Computed values

compound & space group & system & method & result \\
\hline
Ti₅ZnSb₂ & I4/mcm, No. 140 & (110) surface & the study of adsorption in HSE06+D4 (starting from r2SCAN's structures) & CO adsorption energy (HSE06+D4) -4.027 eV \\
GeSe2 & Fdd2 & (110) surface & the study of adsorption in HSE06+D4 (starting from r2SCAN's structures) & CO adsorption energy (HSE06+D4) -0.17 eV \\
Ag₂ZnSiTeS₃ & Cm, No. 8 & (010) surface & the study of adsorption in HSE06+D4 (starting from r2SCAN's structures) & CO adsorption energy (HSE06+D4) -0.52 eV \\
ScHf₄N₆ & Cmcm, No. 63 & (001) surface & the study of adsorption in HSE06+D4 (starting from r2SCAN's structures) & CO adsorption energy (HSE06+D4) -1.63 eV \\
LiNiNbO₄ & P4₃22, No. 95 & (110) surface & the study of adsorption in HSE06+D4 (starting from r2SCAN's structures) & CO adsorption energy (HSE06+D4) -0.52 eV; H₂O adsorption energy (HSE06+D4) -0.80 eV; CO adsorption energy minus H₂O adsorption energy using HSE06 with Grimme's D4 dispersion correction 0.28 eV \\
TiMo & Cmmm, No. 65 & (010) surface & the study of adsorption in HSE06+D4 (starting from r2SCAN's structures) & CO adsorption energy (HSE06+D4) -3.08 eV \\
BiTeSe & C2/m & (20-1) surface & the study of adsorption in HSE06+D4 (starting from r2SCAN's structures) & CO adsorption energy (HSE06+D4) -0.20 eV \\
tetraarsenic tetraselenide & P2₁/c, No. 14 & (010) surface & the study of adsorption in HSE06+D4 (starting from r2SCAN+rVV10's structures) & CO adsorption energy (HSE06+D4) -0.16 eV \\
GaAs₃O₆ & Cmc2₁, No. 36 & (010) surface & the study of adsorption in HSE06+D4 (starting from r2SCAN+U's structures) & CO adsorption energy (HSE06+D4) -0.18 eV \\
silver perrhenate scheelite & - & (213) surface & the study of adsorption in HSE06+D4 (starting from r2SCAN's structures) & CO adsorption energy (HSE06+D4) -0.61 eV \\
zincite (zinc oxide) & - & (10-10) surface & the study of adsorption in HSE06+D4 (starting from r2SCAN's structures) & CO adsorption energy (HSE06+D4) -0.48 eV \\
ZnSnAsP & I2₁2₁2₁, No. 24 & (102) surface, slab: large & the study of adsorption in HSE06+D4 (starting from r2SCAN's structures) & CO adsorption energy (HSE06+D4) -0.46 eV \\
Ga4GeSb2Te & I-42m & (102) surface & the study of adsorption in HSE06+D4 (starting from r2SCAN+rVV10's structures) & CO adsorption energy (HSE06+D4) -0.42 eV \\
KSbSe₂ & P-1, No. 2 & (010) surface & the study of adsorption in HSE06+D4 (starting from r2SCAN+rVV10's structures) & CO adsorption energy (HSE06+D4) -0.13 eV \\
Ga₅As₃Te₃ & Pmm2, No. 25 & (010) surface & the study of adsorption in HSE06+D4 (starting from r2SCAN's structures) & CO adsorption energy (HSE06+D4) -0.50 eV \\
Ge₂Sb₂S₅ & P-3m1, No. 164 & (0001) surface & the study of adsorption in HSE06+D4 (starting from r2SCAN's structures) & CO adsorption energy (HSE06+D4) -0.10 eV \\
NbVO₅ & Pnma, No. 62 & (100) surface & the study of adsorption in HSE06+D4 (starting from r2SCAN's structures) & CO adsorption energy (HSE06+D4) -0.50 eV \\
Hf₂ZrC₂ & R-3m, No. 166 & (0001) surface & the study of adsorption in HSE06+D4 (starting from r2SCAN's structures) & CO adsorption energy (HSE06+D4) -3.00 eV \\
Cd₂SnSiN₄ & Pmn2₁, No. 31 & (010) surface & the study of adsorption in HSE06+D4 (starting from r2SCAN's structures) & CO adsorption energy (HSE06+D4) -0.85 eV \\
BiScS₃ & Pnma, No. 62 & (001) surface, slab: large & the study of adsorption in HSE06+D4 (starting from r2SCAN+rVV10's structures) & CO adsorption energy (HSE06+D4) -0.26 eV \\
Li2Fe(SO4)2 & P21/c & (011) surface & the study of adsorption in HSE06+D4 (starting from r2SCAN's structures) & CO adsorption energy (HSE06+D4) -0.22 eV \\
Ag3SeF2 & Immm & (010) surface & the study of adsorption in HSE06+D4 (starting from r2SCAN+rVV10's structures) & CO adsorption energy (HSE06+D4) -0.40 eV \\
ordered Mg₀.₇₅Cd₀.₂₅Te & P-43m, No. 215 & (110) surface, slab: large & the study of adsorption in HSE06+D4 (starting from r2SCAN+rVV10's structures) & CO adsorption energy (HSE06+D4) -0.59 eV \\
SrYCuTe₃ & Cmcm, No. 63 & (130) surface, slab: large & the study of adsorption in HSE06+D4 (starting from r2SCAN's structures) & CO adsorption energy (HSE06+D4) -0.64 eV \\
Ga4GeSb2Se & I-4 & (100) surface, slab: large & the study of adsorption in HSE06+D4 (starting from r2SCAN+rVV10's structures) & CO adsorption energy (HSE06+D4) -0.48 eV \\
zirconium germanate & I4₁/a, No. 88 & (001) surface & the study of adsorption in HSE06+D4 (starting from r2SCAN's structures) & CO adsorption energy (HSE06+D4) -0.72 eV \\
Heusler Ru₂NbGa & - & (110) surface & the study of adsorption in HSE06+D4 (starting from r2SCAN's structures) & CO adsorption energy (HSE06+D4) -2.58 eV \\
YBiTe₃ & R-3m, No. 166 & (0001) surface, slab: large & the study of adsorption in HSE06+D4 (starting from r2SCAN+rVV10's structures) & CO adsorption energy (HSE06+D4) -0.13 eV \\
rock-salt ZrN & Fm-3m & (100) surface & the study of adsorption in HSE06+D4 (starting from r2SCAN's structures) & CO adsorption energy (HSE06+D4) -1.12 eV \\
LaTiTaO6 & Pna21 & (010) surface, slab: large & the study of adsorption in HSE06+D4 (starting from r2SCAN's structures) & CO adsorption energy (HSE06+D4) -1.27 eV \\
AgRuF₇ & P2₁/c, No. 14 & (100) surface & the study of adsorption in HSE06+D4 (starting from r2SCAN+rVV10's structures) & CO adsorption energy (HSE06+D4) -0.20 eV \\
bismuth oxyselenide & I4/mmm, No. 139 & (001) surface & the study of adsorption in HSE06+D4 (starting from r2SCAN+rVV10's structures) & CO adsorption energy (HSE06+D4) -0.35 eV \\